First-principles data

With MACE-MPA-0 (machine-learned potential), we obtain for trigonal ZnGePAs in #156 a bulk modulus B of 65 GPa.
With MACE-MPA-0 (machine-learned potential), we obtain for hexagonal iron palladium in #187 a bulk modulus B of 166 GPa.
Calculations on HfPdAl in F-43m (on the lattice of HfAuAl) with PET-OMat-S (machine-learned potential) yield a bulk modulus B of 106 GPa.
With PET-OMat-S (machine-learned potential), we obtain for tetragonal GeHf$_5$N$_8$ in #82 a bulk modulus B of 109 GPa.
With PET-OMat-S (machine-learned potential), we obtain for tetragonal carbon in #96 a bulk modulus B of 401 GPa. As measured, C (cubic, Fd-3m) has a bulk modulus of 442 GPa (298 K).
Calculations on tetragonal VW$_4$Si$_{10}$ in #139 with PET-OMAD-S (machine-learned potential) yield a bulk modulus B of 206 GPa.
Calculations on cubic titanium monosilicide in #225 with r²SCAN yield a bulk modulus B of 118 GPa.
With PBEsol+D3, we obtain for Zn2SeTe in Pmn21 a bulk modulus B of 58 GPa.
Calculations on hexagonal TiSiC$_2$ in #186 with PET-OMat-S (machine-learned potential) yield a bulk modulus B of 173 GPa.
Calculations on rhombohedral lithium osmate in #167 with PBEsol yield a bulk modulus B of 188 GPa.
With PBE, we obtain for CsCaIBr2 in P4/mmm a bulk modulus B of 18 GPa.
With rigid-ion Morse (force field), we obtain for ilmenite-type MgSnO3 in R-3 a bulk modulus B of 150 GPa.
Calculations on tetragonal ThRu$_2$Ge$_2$ in #139 with PET-OMat-S (machine-learned potential) yield a bulk modulus B of 154 GPa.
With PBEsol, we obtain for orthorhombic GaAl$_3$As$_3$Sb in #25 a bulk modulus B of 66 GPa.
With PET-OMat-S (machine-learned potential), we obtain for rhombohedral Cr$_2$AlNbTe$_6$ in #146 a bulk modulus B of 37 GPa.
With PBE, we obtain for B2 ScCu in Pm-3m a bulk modulus B of 88 GPa.
Calculations on rhombohedral Fe$_3$SnSi in #160 with PET-OMat-S (machine-learned potential) yield a bulk modulus B of 115 GPa.
Calculations on tetragonal Ga$_3$PAs$_2$ in #119 with GFN1-xTB (tight binding) yield a bulk modulus B of 61 GPa.
With MACE-MPA-0 (machine-learned potential), we obtain for orthorhombic GaAlBP$_3$ in #20 a bulk modulus B of 88 GPa.
Calculations on AgPAsI in Pmm2 with PET-OMAD-S (machine-learned potential) (remark: doubtful: it relaxed to a cell whose proportions differ from the given one's by over 8%) yield a bulk modulus B of 41 GPa.
With MACE-MPA-0 (machine-learned potential), we obtain for orthorhombic Rh$_2$CoPtAl$_4$ in #65 a bulk modulus B of 195 GPa.
Calculations on C15 HfZn$_2$ in #227 with MACE-MPA-0 (machine-learned potential) yield a bulk modulus B of 106 GPa.
With MACE-MPA-0 (machine-learned potential), we obtain for orthorhombic NiAuSn$_8$ in #21 a bulk modulus B of 54 GPa.
Calculations on monoclinic HfNb$_3$Si$_4$ in #6 with PET-MAD-S 1.6 (machine-learned potential) yield a bulk modulus B of 181 GPa.